Cd₃PbSn₂Se₄Te₂ (space group C2, No. 5) / PET-OMat-S (machine-learned potential) / formation energy -0.41 eV/atom
HfRhNiZn (space group I4̄m2, No. 119) / HSE06 / formation energy -0.70 eV/atom
KTaSe2 (space group P-6m2) / PET-OMat-S+D3(BJ) (machine-learned potential) / formation energy -0.96 eV/atom
CaMg₂Ag₄ (space group I4/mmm, No. 139) / HSE06 / formation energy -0.23 eV/atom
Nb₄Mo₃Pt (space group Pmmm, No. 47) / PBEsol / formation energy -0.23 eV/atom
TiPtTe₄ (space group P3̄m1, No. 164) / rVV10 / formation energy -0.48 eV/atom
ErMn2Si2 (space group I4/mmm) / MACE-MPA-0 (machine-learned potential) / formation energy -0.67 eV/atom
C40 TaGe₂ / rev-vdW-DF2 / formation energy -0.15 eV/atom
BaTi2P2 (space group I4/mmm) / r2SCAN+SOC / formation energy -1.19 eV/atom
Ba₂Cu₂HfS₅ (space group C2/m, No. 12) / WC (remark: doubtful: it includes the strain energy of another functional's geometry) / formation energy -1.59 eV/atom
TiNbGa₂ (space group P4/mmm, No. 123) / HSE06 (remark: doubtful: it includes the strain energy of another functional's geometry) / formation energy -0.47 eV/atom
HfSSe (space group P3̄m1, No. 164) / RPA@r2SCAN / formation energy -1.66 eV/atom
CaLaPt (space group Cmcm, No. 63) / optB86b-vdW (remark: doubtful: it includes the strain energy of another functional's geometry) / formation energy -0.77 eV/atom
WRh₂Al₃ (space group P4/mmm, No. 123) / SCAN (remark: doubtful: it includes the strain energy of another functional's geometry) / formation energy -0.82 eV/atom
Sb₂S₅ (space group C2/c, No. 15) / r2SCAN / formation energy 0.01 eV/atom
Ag2HgSnS2TeSe (space group Cm) / r2SCAN / formation energy -0.27 eV/atom
ordered Rb₀.₅Na₀.₅MgP (space group P4mm, No. 99) / r2SCAN / formation energy -0.74 eV/atom
Zn3NCl2I (space group Pm) / rVV10 / formation energy -0.75 eV/atom
KHg₂BSe₂S₂ (space group Pmn2₁, No. 31) / SevenNet-l3i5 (machine-learned potential) / formation energy -0.41 eV/atom
ZnVN₂ (space group R3̄m, No. 166) / r2SCAN+D3(BJ)-ATM / formation energy -0.54 eV/atom
ZnCd3Te4 (space group P3m1) / LDA / formation energy -0.26 eV/atom
LiCu2AsS4 (space group I-42m) / r2SCAN / formation energy -0.53 eV/atom
TiNbMoN3 (space group Cm) / r2SCAN / formation energy -1.26 eV/atom
GaAsSSe₃ (space group P1, No. 1) / LDA / formation energy -0.20 eV/atom